DFT-PBE gives ordered MgS0.8Se0.2 (space group R3m) a lowest zone-center optical phonon frequency (negative if imaginary) of 43.35 cm⁻¹. DFT-PBEsol gives GeSc2S2Te2 (space group I-4m2) a unit cell dimension a of 5.647 Å, a c-axis lattice parameter of 10.35 Å, a theoretical density of 4.851 g/cm³ and a mean NN distance of 2.674 Å. r2SCAN+rVV10 predicts that ordered Ge0.25Si0.75 (space group R3m) has a computed minimum vertical band gap of 1.433 eV. DFT-HSE06 gives ordered CdSe0.4Te0.6 (space group I-4m2) (+3.6% shear strain between [110] and [001]) a computed minimum vertical band gap of 1.358 eV. DFT-r2SCAN gives AlGaB4N6 (space group Pm) (-3% biaxial strain in the (001) plane) a total energy per atom referenced to zero strain of 30.97 meV atom⁻¹ and an average in-plane stress (tensile positive) of -22.84 GPa. DFT-PBE predicts that trirutile ZnTa2O6 (-0.8% uniaxial strain along [110]) has a unit cell dimension a of 4.780 Å, a c-axis lattice parameter of 9.290 Å, a theoretical density of 8.188 g/cm³, a mean NN distance of 2.008 Å, a shortest O–neighbor distance in the first coordination shell of 1.987 Å and a maximum first-shell O–neighbour separation r_max of 2.167 Å. HSE06@PBE gives MgSnO2 (space group Imma) (+1.5% uniaxial strain along [010], other dimensions held) a computed minimum vertical band gap of 2.648 eV. PET-MAD-S 1.6 (machine-learned potential) gives ordered Ta0.5Nb0.5S4 (space group P422) (remark: without LO-TO splitting) an ω_max(Γ) of 397 cm⁻¹. WC predicts that B2NAs (space group P-4m2) has a computed band gap E_g of 0.00 eV. BLYP gives ZnO (space group F-43m) (+3% biaxial strain in the (111) plane) a lowest zone-center optical phonon frequency (negative if imaginary) of 308.0 cm⁻¹. DFT-PBE gives WC-type TaC a C13 of 132.4 GPa, a C33 of 767.5 GPa, a C44 of 72.47 GPa, a Poisson's ratio ν_H in the Hill approximation of 0.300, a longitudinal wave velocity of the polycrystalline aggregate of 5.858 km/s and a v_t (polycrystal) of 3.132 km/s. When TaC (face centered cubic, Fm-3m) is measured, the Poisson's ratio is 0.24. PET-MAD-S 1.6 (machine-learned potential) predicts that HfZr4C2N3 (space group Cm) has a formation energy per atom of -1.68 eV/atom. PW91 predicts that Mn6IrPd (space group P-6m2) (remark: doubtful) has a mean atomic volume of 11.8 Å³ per atom. PW91 predicts that AsAlO3 (space group R3m) (at 3 GPa) has a computed band gap E_g of 3.65 eV. PW91 predicts that CoIrAl2 (space group Fm-3m) (on the lattice of LiIrAl2) has an electronic DOS in a window of about ±0.2 eV centered on the Fermi energy of 0.422 states/eV per atom, an average Fermi velocity of 3.798 10⁵ m/s, a spin polarisation near the Fermi level of 44.08 % and a largest atomic spin magnetic moment of 0.272 Bohr magnetons. SevenNet-0 (machine-learned potential) predicts that Pb3ZrHf2O9 (space group Cmmm) has a lowest zone-center optical phonon frequency (negative if imaginary) of -126.8 cm⁻¹.